Computed values

compound & space group & system & method & remark & E_em for electron capture at q = +1 (vertical, if radiative) [eV] & vertical photoionization energy for electron emission from charge state 0 [eV] & classical (Franck-Condon) emission energy for radiative hole capture at charge 0 [eV] & E_opt (vertical), hole photoionization to the valence band from charge +1 [eV] \\
\hline
diamond cubic Si & Fd-3m & Te–Te complex (Te_{Si}–Te_{Si}), net magnetization 1 μB (q = +1), 0 μB (q = 0) & HSE06 & depends on the cell's size; such energies were too low in their lab check & 0.07 & 0.10 & 1.04 & 1.07 \\